Relaxed structures from a DFT study of Mn on Al's site at the As core of the 30° Shockley partial in AlAs (F-43m)

They can include metastable forms and reference structures, such as a clean host or a free molecule. Learned potentials proposed many of the starting structures, and made any amorphous part.

The defect in the dipole's cell (Al287As288Mn, charge -2, net moment 4 μB), relaxed in r2SCAN:
576
Lattice="21.4726 -19.6914 0.9582 20.3661 19.6914 -0.876 0 0 16.0645" pbc="T T T"
As 12.508 9.404 -0.393
Al 14.843 10.218 -0.264
Al 28.772 10.238 -0.296
As 17.203 6.122 -0.225
As 24.186 6.132 -0.177
Al 19.527 6.94 -0.183
Al 26.498 6.948 -0.226
As 19.51 9.401 -0.188
As 26.466 9.402 -0.222
Al 21.831 10.222 -0.176
As 14.873 12.685 -0.231
Al 24.154 13.505 -0.153
As 21.836 12.68 -0.132
Al 17.205 13.503 -0.149
As 17.263 15.963 -0.054
As 24.176 15.961 -0.065
Al 19.594 16.802 -0.022
Al 26.905 -2.862 0.213
Al 13.003 -2.931 0.252
As 31.693 -3.596 0.366
Al 10.749 -6.319 0.486
Al 31.672 -6.083 0.466
As 10.777 -3.919 0.516
As 8.401 -7.017 0.622
Al 6.117 -2.886 0.768
Al 34.048 -2.82 0.829
As 6.142 -0.427 1.007
Al 3.905 0.435 1.023
As 41.228 -0.426 1.088
Al 38.946 0.412 1.143
As 34.215 -0.375 1.235
As 4.227 2.886 1.227
Al 6.607 3.651 1.305
As 6.656 6.126 1.381
Al 34.544 3.75 1.489
As 34.585 6.198 1.534
Al 9.007 6.91 1.524
As 11.427 2.786 1.609
As 32.235 3.023 1.641
Al 11.345 10.256 1.593
Al 13.744 3.65 1.74
As 13.699 6.121 1.68
Al 29.954 7.008 1.667
As 29.941 9.448 1.692
Al 27.72 3.683 1.828
As 20.704 6.13 1.832
As 27.661 6.142 1.776
Al 16.027 6.94 1.771
Al 23.021 6.948 1.83
As 16.018 9.405 1.756
As 22.994 9.404 1.827
Al 18.346 10.222 1.818
Al 25.31 10.223 1.794
As 25.305 12.676 1.836
As 9.581 -0.646 1.858
As 30.081 -0.427 1.916
Al 11.795 0.351 1.912
As 18.448 2.857 1.859
As 25.417 2.859 1.888
Al 20.764 3.672 1.883
As 18.362 12.683 1.861
Al 20.686 13.506 1.885
As 16.285 -0.425 1.984
As 23.254 -0.422 2.03
Al 18.584 0.401 1.991
Al 25.558 0.403 1.998
As 20.728 15.965 1.976
Al 23.047 16.805 1.964
As 18.745 -16.816 2.218
Al 21.062 -15.983 2.183
Al 21.14 -6.149 2.244
As 21.082 -3.692 2.171
Al 16.437 -2.875 2.174
Al 23.396 -2.876 2.172
As 21.139 -13.522 2.253
Al 16.528 -12.69 2.318
Al 23.464 -12.703 2.261
As 16.533 -10.236 2.344
As 23.49 -10.242 2.28
Al 18.846 -9.421 2.289
Al 25.821 -9.433 2.324
As 18.826 -6.965 2.268
As 25.813 -6.97 2.289
Al 14.191 -6.178 2.336
As 14.157 -3.729 2.268
As 28.098 -3.689 2.262
Al 30.42 -2.83 2.301
Al 32.213 0.67 2.306
Al 28.141 -6.148 2.357
As 30.497 -10.292 2.45
Al 11.907 -9.481 2.469
As 11.906 -7.053 2.49
As 32.839 -6.951 2.504
Al 9.592 -3.04 2.47
Al 7.25 -6.192 2.648
Al 35.183 -6.163 2.726
As 7.259 -3.749 2.728
As 35.239 -3.701 2.82
Al 37.594 -2.889 2.924
As 2.764 -0.423 3.001
Al 7.531 0.337 2.952
Al 0.5 0.423 3.048
As 37.813 -0.434 3.14
Al 35.514 0.37 3.233
As 7.825 2.792 3.299
As 35.66 2.852 3.457
Al 10.202 3.565 3.576
As 10.183 6.062 3.56
Al 33.43 7.013 3.562
As 12.514 9.412 3.624
Al 31.142 3.831 3.682
As 31.102 6.264 3.675
Al 12.508 6.93 3.667
Al 28.78 10.253 3.715
As 14.953 2.856 3.789
As 28.887 2.864 3.826
As 17.214 6.136 3.794
As 24.189 6.136 3.837
Al 19.537 6.949 3.835
Al 26.5 6.962 3.787
As 19.518 9.408 3.828
As 26.472 9.416 3.792
Al 14.847 10.229 3.754
Al 21.839 10.228 3.84
As 14.871 12.697 3.789
As 21.938 2.857 3.904
Al 17.27 3.676 3.852
Al 24.247 3.677 3.887
As 21.847 12.687 3.881
Al 17.206 13.51 3.873
Al 24.165 13.514 3.858
As 24.204 15.97 3.937
As 12.869 -0.437 4.017
As 19.755 -0.415 4.022
As 26.692 -0.419 4.036
Al 15.143 0.399 3.989
Al 22.063 0.401 4.015
Al 28.993 0.386 3.96
As 17.264 15.971 3.975
Al 19.599 16.805 4.004
As 22.208 -16.807 4.182
Al 17.596 -15.996 4.243
Al 24.546 -15.98 4.195
As 17.595 -3.688 4.198
As 24.578 -3.696 4.202
Al 19.899 -2.869 4.163
Al 26.898 -2.867 4.237
As 17.669 -13.532 4.31
As 24.624 -13.518 4.269
Al 19.984 -12.707 4.271
Al 26.969 -12.724 4.335
As 26.998 -10.251 4.342
As 20.004 -10.246 4.293
Al 22.324 -9.428 4.287
As 22.31 -6.968 4.26
Al 24.633 -6.154 4.282
Al 17.654 -6.143 4.273
Al 12.98 -2.889 4.254
Al 15.371 -9.418 4.362
Al 29.336 -9.435 4.436
As 15.347 -6.966 4.35
As 29.346 -6.953 4.387
As 31.705 -3.591 4.377
As 13.062 -10.234 4.478
Al 10.735 -6.21 4.487
Al 31.675 -6.082 4.479
As 10.722 -3.78 4.492
As 8.411 -6.996 4.632
Al 6.15 -2.868 4.77
Al 34.083 -2.853 4.833
As 6.23 -0.409 4.917
Al 32.279 0.67 4.895
Al 3.969 0.427 4.982
As 41.221 -0.422 5.142
Al 38.924 0.408 5.193
As 4.249 2.881 5.227
As 34.412 -0.445 5.272
Al 6.63 3.64 5.299
As 6.665 6.12 5.382
Al 34.565 3.756 5.486
As 34.594 6.203 5.543
Al 9.01 6.918 5.54
Al 11.347 10.26 5.609
As 11.434 2.812 5.651
As 32.276 3.001 5.66
As 13.706 6.134 5.702
Al 29.95 7.035 5.699
As 29.938 9.478 5.717
As 9.457 -0.553 5.757
Al 13.748 3.666 5.768
Al 27.712 3.696 5.817
As 27.66 6.157 5.789
Al 16.034 6.95 5.788
Al 23.026 6.954 5.846
As 16.026 9.414 5.772
As 23 9.411 5.844
Al 18.355 10.229 5.834
Al 25.316 10.234 5.811
As 18.456 2.864 5.883
As 25.41 2.864 5.899
Al 20.771 3.677 5.905
As 20.71 6.136 5.85
As 18.377 12.69 5.875
As 25.313 12.688 5.851
Al 20.703 13.515 5.9
As 16.285 -0.41 6.041
As 23.228 -0.422 6.039
As 30.272 -0.362 5.959
Al 11.64 0.361 6.002
Al 18.588 0.408 6.022
Al 25.524 0.406 6.02
As 20.765 15.975 5.99
Al 23.094 16.814 5.976
As 18.742 -16.819 6.237
Al 21.062 -15.988 6.202
As 21.076 -3.691 6.182
Al 16.418 -2.864 6.197
Al 23.389 -2.875 6.187
As 21.141 -13.526 6.271
Al 16.534 -12.685 6.331
Al 23.467 -12.705 6.279
As 23.495 -10.241 6.297
Al 18.847 -9.418 6.304
Al 25.826 -9.427 6.337
As 18.823 -6.962 6.279
As 25.823 -6.962 6.303
Al 21.138 -6.147 6.258
As 14.119 -3.684 6.29
As 28.124 -3.668 6.273
Al 30.451 -2.794 6.313
As 16.536 -10.232 6.357
Al 14.172 -6.138 6.357
Al 28.153 -6.134 6.369
As 30.498 -10.287 6.465
Al 11.888 -9.405 6.493
As 11.865 -6.952 6.521
As 32.838 -6.948 6.521
Al 9.55 -2.846 6.473
Al 7.256 -6.171 6.658
As 7.272 -3.733 6.736
Al 35.181 -6.161 6.752
As 35.227 -3.698 6.861
Al 37.58 -2.881 6.949
Al 7.562 0.382 6.907
As 2.889 -0.414 7.019
Al 0.591 0.415 7.064
As 37.759 -0.422 7.192
Al 35.462 0.434 7.314
As 7.812 2.831 7.322
As 35.661 2.892 7.481
Al 10.188 3.59 7.597
As 10.182 6.083 7.582
Al 33.427 7.011 7.565
As 12.516 9.419 7.642
Al 31.119 3.767 7.671
As 31.111 6.218 7.677
Al 12.51 6.938 7.689
Al 28.781 10.284 7.737
As 14.949 2.864 7.812
As 28.851 2.889 7.83
As 17.216 6.14 7.812
Al 26.504 6.968 7.806
As 19.523 9.415 7.845
As 26.478 9.427 7.81
Al 14.852 10.229 7.77
As 14.881 12.694 7.802
Al 29.023 0.438 7.909
As 21.949 2.862 7.924
Al 17.27 3.678 7.874
Al 24.257 3.685 7.906
As 24.193 6.143 7.855
Al 19.539 6.954 7.852
Al 21.845 10.237 7.857
As 21.861 12.698 7.9
Al 17.215 13.51 7.884
Al 24.182 13.528 7.878
As 19.777 -0.416 8.036
As 26.722 -0.41 8.02
Al 15.088 0.409 8.032
Al 22.075 0.404 8.035
As 17.28 15.969 7.979
As 24.238 15.988 7.966
Al 19.616 16.804 8.01
As 12.784 -0.41 8.085
As 22.229 -16.811 8.193
Al 24.568 -15.99 8.201
As 17.593 -3.69 8.207
As 24.584 -3.69 8.211
Al 19.899 -2.871 8.176
Al 26.907 -2.861 8.243
Al 17.606 -15.989 8.264
As 17.673 -13.526 8.325
As 24.633 -13.526 8.282
Al 19.988 -12.704 8.287
Al 26.974 -12.723 8.337
As 20.009 -10.243 8.306
Al 22.328 -9.425 8.301
As 22.314 -6.965 8.272
Al 17.652 -6.145 8.284
Al 24.637 -6.15 8.295
Al 12.943 -2.855 8.297
As 26.999 -10.25 8.352
Al 15.368 -9.417 8.37
Al 29.334 -9.428 8.448
As 15.343 -6.964 8.352
As 29.343 -6.949 8.402
As 31.693 -3.596 8.397
As 13.055 -10.229 8.473
Al 10.694 -6.084 8.534
Al 31.673 -6.083 8.497
As 10.636 -3.614 8.56
As 8.405 -6.962 8.656
Al 6.202 -2.867 8.793
Al 34.047 -2.82 8.861
As 6.439 -0.412 8.971
Al 4.117 0.414 9.025
As 41.261 -0.425 9.129
Al 38.97 0.411 9.18
As 4.263 2.88 9.246
As 34.208 -0.376 9.267
Al 6.62 3.681 9.312
As 6.662 6.151 9.397
Al 34.543 3.751 9.515
As 34.587 6.199 9.551
Al 9.007 6.944 9.555
Al 11.349 10.267 9.627
As 11.4 2.811 9.677
As 32.234 3.024 9.67
As 13.699 6.127 9.723
Al 29.956 7.025 9.696
As 29.94 9.471 9.721
Al 13.73 3.654 9.788
As 27.665 6.153 9.806
Al 16.028 6.946 9.807
As 16.024 9.412 9.79
Al 25.32 10.243 9.829
As 30.077 -0.427 9.945
As 18.459 2.865 9.9
As 25.42 2.864 9.919
Al 20.773 3.68 9.92
Al 27.722 3.691 9.859
As 20.712 6.139 9.867
Al 23.028 6.959 9.863
As 23.004 9.417 9.861
Al 18.352 10.229 9.85
As 18.374 12.691 9.893
As 25.323 12.7 9.875
Al 20.7 13.516 9.916
As 16.318 -0.417 10.029
Al 18.61 0.409 10.025
Al 25.56 0.406 10.024
As 20.759 15.976 10.007
Al 23.088 16.816 9.991
As 23.257 -0.419 10.05
Al 11.664 0.379 10.147
As 18.758 -16.817 10.249
Al 21.077 -15.989 10.213
As 21.083 -3.691 10.192
Al 16.422 -2.871 10.207
Al 23.397 -2.874 10.199
As 21.146 -13.527 10.284
Al 16.529 -12.69 10.344
Al 23.472 -12.707 10.291
As 23.494 -10.245 10.311
Al 18.848 -9.421 10.315
As 18.827 -6.965 10.288
As 25.814 -6.971 10.318
Al 21.141 -6.148 10.271
As 14.126 -3.701 10.291
As 28.098 -3.688 10.292
Al 30.42 -2.83 10.332
Al 32.208 0.671 10.335
As 16.536 -10.236 10.363
Al 25.824 -9.434 10.351
Al 14.178 -6.15 10.365
Al 28.142 -6.148 10.387
As 30.497 -10.266 10.48
Al 11.888 -9.407 10.487
As 11.865 -6.953 10.505
As 32.843 -6.942 10.537
Al 7.269 -6.155 10.693
Al 9.599 -2.832 10.716
Al 35.187 -6.159 10.758
As 7.299 -3.708 10.789
As 35.242 -3.697 10.851
Al 37.598 -2.887 10.952
As 2.89 -0.41 11.003
Al 0.586 0.416 11.063
Al 7.55 0.422 11.076
As 37.811 -0.432 11.164
Al 35.512 0.372 11.259
As 7.783 2.879 11.335
As 9.761 -0.486 11.416
As 35.663 2.854 11.482
Al 10.171 3.618 11.632
As 10.17 6.105 11.589
Al 33.43 7.011 11.572
Al 31.141 3.831 11.71
As 31.101 6.264 11.7
Al 12.502 6.937 11.707
As 12.515 9.419 11.659
As 14.954 2.86 11.83
As 17.214 6.14 11.829
Al 26.502 6.965 11.819
As 26.474 9.419 11.825
Al 14.847 10.231 11.787
Al 28.783 10.255 11.751
As 14.873 12.7 11.82
As 21.946 2.859 11.937
As 28.886 2.863 11.855
Al 17.269 3.682 11.889
Al 24.252 3.68 11.919
As 24.192 6.139 11.869
Al 19.537 6.952 11.868
As 19.518 9.411 11.86
Al 21.839 10.231 11.873
As 21.849 12.69 11.916
Al 17.208 13.511 11.902
Al 24.167 13.517 11.896
As 19.787 -0.417 12.047
Al 22.085 0.402 12.043
Al 28.991 0.385 11.99
As 17.266 15.972 12.002
As 24.205 15.975 11.986
Al 19.602 16.807 12.025
As 12.997 -0.444 12.086
As 26.689 -0.42 12.066
Al 15.234 0.418 12.058
As 22.228 -16.811 12.211
Al 24.566 -15.991 12.217
As 17.607 -3.698 12.212
As 24.578 -3.697 12.23
Al 19.909 -2.872 12.187
Al 17.6 -15.997 12.27
As 17.671 -13.532 12.336
As 24.633 -13.525 12.297
Al 19.987 -12.708 12.298
As 20.005 -10.246 12.32
Al 22.326 -9.428 12.316
As 22.311 -6.968 12.288
Al 17.661 -6.151 12.294
Al 24.634 -6.156 12.313
Al 13.003 -2.891 12.333
Al 26.898 -2.868 12.268
Al 26.972 -12.715 12.36
As 26.999 -10.244 12.373
Al 15.375 -9.426 12.379
As 15.355 -6.977 12.356
As 29.346 -6.946 12.42
As 31.705 -3.587 12.409
As 13.063 -10.237 12.465
Al 29.335 -9.427 12.471
Al 31.676 -6.078 12.512
Al 10.738 -6.202 12.573
As 8.415 -6.993 12.676
As 10.73 -3.767 12.652
Al 6.155 -2.876 12.817
Al 34.083 -2.851 12.863
Al 32.274 0.67 12.924
As 6.281 -0.415 13.007
As 41.232 -0.419 13.133
Al 4.006 0.426 13.054
Al 38.931 0.41 13.204
As 34.41 -0.442 13.299
As 4.239 2.885 13.272
Al 6.6 3.683 13.339
As 6.656 6.15 13.423
Al 34.565 3.755 13.51
As 11.352 2.695 13.624
As 34.593 6.202 13.56
Al 9.007 6.93 13.58
Al 11.346 10.263 13.643
As 32.276 3.001 13.689
As 13.68 6.088 13.731
Al 29.949 7.018 13.729
As 29.94 9.456 13.746
Mn 11.32 0.103 13.846
Al 13.661 3.598 13.787
Al 27.712 3.688 13.848
As 27.658 6.147 13.82
Al 16.008 6.925 13.82
As 16.013 9.395 13.804
Al 25.308 10.219 13.845
As 18.462 2.86 13.913
As 25.411 2.86 13.932
Al 20.774 3.676 13.936
As 20.708 6.133 13.882
Al 23.024 6.948 13.878
As 22.992 9.403 13.877
Al 18.342 10.217 13.866
As 18.365 12.679 13.906
As 25.297 12.669 13.89
Al 20.689 13.507 13.931
As 30.269 -0.363 13.99
As 20.738 15.967 14.02
Al 23.059 16.81 14.01
As 16.378 -0.434 14.067
As 23.233 -0.425 14.075
Al 18.649 0.407 14.057
Al 25.528 0.402 14.054
Al 21.067 -15.988 14.228
As 21.079 -3.694 14.211
Al 16.457 -2.888 14.223
Al 23.392 -2.878 14.218
As 18.744 -16.817 14.265
As 21.141 -13.526 14.3
Al 23.469 -12.706 14.306
As 23.494 -10.242 14.328
Al 18.848 -9.421 14.331
As 18.825 -6.966 14.307
As 25.821 -6.963 14.337
Al 21.139 -6.15 14.288
As 14.176 -3.742 14.315
As 28.122 -3.667 14.307
Al 30.45 -2.794 14.346
Al 16.533 -12.688 14.357
As 16.535 -10.236 14.381
Al 25.826 -9.429 14.372
Al 14.204 -6.187 14.382
Al 28.152 -6.134 14.404
As 30.496 -10.277 14.503
Al 11.909 -9.483 14.504
As 11.916 -7.056 14.522
As 32.837 -6.945 14.554
Al 7.242 -6.211 14.702
Al 9.545 -3.025 14.716
Al 35.18 -6.16 14.783
As 7.227 -3.773 14.799
As 35.226 -3.697 14.891
Al 37.578 -2.879 14.976
As 2.821 -0.416 15.03
Al 0.541 0.42 15.076
Al 7.301 0.409 15.106
As 37.76 -0.419 15.207
Al 35.462 0.437 15.339
As 9.458 -0.642 15.394
As 7.762 2.838 15.355
As 35.657 2.897 15.511
Al 10.181 3.536 15.58
As 10.17 6.045 15.608
Al 33.434 6.982 15.596
Al 31.118 3.759 15.703
As 31.111 6.206 15.709
Al 12.495 6.918 15.711
As 14.927 2.828 15.82
As 12.832 -0.516 15.929
Al 29.022 0.434 15.944
As 28.85 2.883 15.863
Al 17.249 3.658 15.894
Al 24.255 3.677 15.938
Al 15.105 0.366 15.99
As 21.947 2.856 15.956
As 19.792 -0.421 16.086
As 26.721 -0.412 16.057
Al 22.085 0.401 16.077
As 22.213 -16.809 16.229
Al 24.549 -15.982 16.241
As 17.614 -3.701 16.245
As 24.582 -3.691 16.246
Al 19.913 -2.876 16.211
Al 17.603 -15.986 16.293
As 24.626 -13.52 16.316
Al 19.985 -12.703 16.316
As 20.004 -10.242 16.339
Al 22.325 -9.425 16.332
As 22.311 -6.965 16.305
Al 17.664 -6.155 16.319
Al 24.635 -6.151 16.329
As 17.668 -13.523 16.357
Al 26.969 -12.723 16.385
As 26.997 -10.251 16.394
Al 15.374 -9.437 16.404
As 15.36 -6.987 16.39
As 29.342 -6.951 16.438
As 13.068 -10.268 16.503
Al 29.332 -9.431 16.489
